Computed values

When the Pb3TiO6(0001) surface in R3 is calculated with r2SCAN, the surface formation energy is 0.0 J/m².
We ran r2SCAN on the WRe3C2(10-12) surface in P-6m2 and found that its surface formation energy is 3.9 J/m².
When the (100) surface of Gd3Al5O12 in Ia-3d is calculated with r2SCAN (remark: may be polar), the surface formation energy is 2.4 J/m².
When the Ba3Ca4H12Br2(12-31) surface in P-6 is calculated with r2SCAN, the surface formation energy is 0.5 J/m².
When the D022-TiGa3(1 1 2) surface is calculated with r2SCAN, the surface formation energy is 1.3 J/m².
When the Sr3Zn2Sc2As2O5(1 0 3) surface in I4/mmm is calculated with r2SCAN, the surface formation energy is 0.9 J/m².
When the Th3Pt4(41-50) surface in R-3 is calculated with r2SCAN, the surface formation energy is 1.3 J/m².
We ran r2SCAN on the (11-2) surface of Al2Ge2O7 in C2/c and found that its surface formation energy is 1.4 J/m².